We ran r2SCAN+rVV10 on tetragonal Tl₂TcBr₅Cl (I4mm) and found that its mean-field ordering temperature is 34 K, its Weiss temperature is -98 K, its spin wave (SW) bandwidth W_SW is 11 meV, its maximum spin-wave velocity is 8.6 km s⁻¹ and its minimum magnon velocity v_min is 1.0 km s⁻¹.